We ran DFT-r2SCAN on CaMg2Ir (Pnma) and found that its permittivity at 633 nm (ε1) is -4.8 and its permittivity at 633 nm (ε2) is 15.
When Rh4Zn2InSn (P4/mmm) is calculated with DFT-r2SCAN, the permittivity at 633 nm (ε1) is 2.8 and the permittivity at 633 nm (ε2) is 21.
When YZr2Ga4 (I4/mmm) is calculated with DFT-r2SCAN, the permittivity at 633 nm (ε1) is 5.3 and the permittivity at 633 nm (ε2) is 15.
We ran DFT-r2SCAN on LaPtAlGe2 (I4mm) and found that its permittivity at 633 nm (ε1) is -3.0 and its permittivity at 633 nm (ε2) is 23.